Calculated properties

crystal	symmetry	case	functional	defect formation energy (no ionic relaxation) [eV]	change in total magnetic moment [μ_B]
Zr5N6	C2/m	neutral N vacancy, site 8j at 0.24 0.17 0.24, N-rich	r²SCAN	4.19	0.0
Sc<sub>3</sub>Pd<sub>12</sub>Sn	P4/mmm	neutral V<sub>Sn</sub> center, tin-rich environment	r²SCAN	3.28	0.0